Computed values

ωB97X-D3(BJ) gives the transition state for the gas-phase abstraction reaction Al(CH₃)₂Cl + O → Al(CH₂)(CH₃)Cl + OH (along the triplet reaction coordinate) an imaginary frequency magnitude of 1592 1/cm, an Al–O distance for the extra bond between the two reactants of 1.76 angstrom, a Mayer bond order for the additional inter-reactant Al-O bond of 1.03, a C–O distance for the extra bond between the two reactants of 2.37 angstrom, a Mayer bond order for the additional inter-reactant C-O bond of 0.13 and a sum of Hirshfeld charges on the atoms of the first reactant of 0.33 e.

r²SCAN+rVV10 gives a 5-atom Ru nanocluster on the CH₃-capped Si(111) surface, one CH₃ per top Si atom (unreacted with the surface) (remark: this method missed its lab check; may include a change of the surface itself; an atom lies within the surface; the lowest form lies wholly beneath the top layer; the two forms lie at unlike depths, so it's no preference of shape; the flat form isn't level) an energy difference between heaped or upright and flat-lying structures (former minus latter) of 13.91 eV.